Simulation summary

Within r2SCAN, interstitial C at the core of the pure screw threading dislocation with b = [0001] in AlN [P6₃mc] (b = [0001], line direction [0001], lowest-energy core found, one defect every 10.0 Å along the line) is found to have a distance between carbon and its closest atom in the bulk, charge 0 of 1.31 Å, a Lowdin charge of C, bulk defect in charge state 0 of -0.50 e, a Hirshfeld-projected atomic moment of carbon in the bulk for defect charge 0 of 0.67 Bohr magnetons and a relaxation volume in the bulk, charge state 0 of 13.1 Å3.

Within r2SCAN, C on Si's site at the Si core of the basal 90° Shockley partial in SiC [P63mc] (4H polytype, Burgers vector 1/3⟨1-100⟩, line along ⟨11-20⟩, glide plane (0001), core structure: glide set, with the single-period reconstruction, one defect per 12.3 Å of line) is found to have a distance between carbon and its closest atom in the bulk, charge 0 of 1.67 Å, a Lowdin charge of C, bulk defect in charge state 0 of 0.11 e and a relaxation volume in the bulk, charge state 0 of -9.8 Å3.